r²SCAN with HSE06 band edges gives Ce on Sr's site in Sr2CuO2Br (space group R-3m) (in the growth that favours it most) a ΔHf (EF = E_VBM + Eg/2) of 2.42 eV. r2SCAN predicts that the (001) surface of Sr₂CuFeO₃S (space group P4/nmm, #129) (top layer O, then Sr, from the bulk band edges) has a conduction band minimum below the vacuum level of 1.75 eV. r2SCAN gives a random alloy of Sc₃.₈₇₅As₀.₁₂₅C₃ (space group I-43d, #220) a formation energy of -0.59 eV/atom. r²SCAN with HSE06 band edges predicts that N on O's site in Ca5Si2O8(CO3) (space group P21/c) (site 4e at 0.26 0.7 0.21) (remark: further charges may be stable) has a PL band width W(300 K) for electron capture by the 0 state of 0.88 eV. r2SCAN gives the (11-1) surface of Sr5Mn2N6 (space group C2/c) (ending in Sr (out of SrN) over N (out of SrN) and Sr) an energy of filled surface states above the top of the valence band of 0.40 eV and a tensile surface stress τ averaged over in-plane directions of 0.3 N/m. r2SCAN predicts that Ti substituting for Hf adjacent to F substituting for O in m-HfO₂ has a lowest obtained energy ΔE_min at 3.57 Å defect spacing and charge +1, measured from the closest-pair configuration of 0.08 eV, a lowest obtained energy ΔE_min at 3.73 Å defect spacing and charge +1, measured from the closest-pair configuration of 0.14 eV, a lowest obtained energy ΔE_min at 3.92 Å defect spacing and charge +1, measured from the closest-pair configuration of 0.15 eV, a lowest obtained energy ΔE_min at 4.28 Å defect spacing and charge +1, measured from the closest-pair configuration of 0.08 eV, a lowest obtained energy ΔE_min at 4.52 Å defect spacing and charge +1, measured from the closest-pair configuration of 0.10 eV and a lowest obtained energy ΔE_min at 4.77 Å defect spacing and charge +1, measured from the closest-pair configuration of 0.13 eV. r²SCAN with HSE06 band edges gives an As-on-Ga antisite in Ga₇AlAs₈ (space group F-43m, #216) (4a position (0, 0, 0), optimal growth conditions for forming this defect) (remark: further charges may be stable) a ΔHf (EF = E_VBM + Eg/2) of 1.47 eV. r2SCAN predicts that a random alloy of Nb₃Te₀.₂₅Pt₀.₇₅ (space group Pm-3n, #223) has a formation energy of -0.39 eV/atom. HSE06 predicts that the (10-12) surface of SiC (space group P6₃mc, #186) (top layer C (out of Si₂C), then Si, C (out of SiC), Si, C (out of SiC₂), C (out of SiC), half a plane of Si, Si, SiC, Si, 2 C, C (out of SiC), Si₂C, Si, Si, C, 2 C, SiC, 2 Si, Si and C, from the bulk band edges) has an IP of 6.50 eV. In the lab, SiC (phase not stated) shows an ionisation energy of 6.5 eV (approximate value). HSE06 predicts that AsP₃ (space group Pm, #6) has a computed monolayer bandgap Eg of 2.54 eV. r²SCAN with HSE06 band edges predicts that interstitial H in fergusonite YNbO4 (space group C2/c) (remark: further charges may be stable) has a (+/-) charge transition level above the VBM of 3.99 eV and a (+/-) charge transition level below the CBM of 1.24 eV. r2SCAN predicts that the (001) surface of Na₂CO₃ (space group C2/m, #12) (top layer half a plane of Na, then O) has a surface formation energy of 0.38 J/m^2.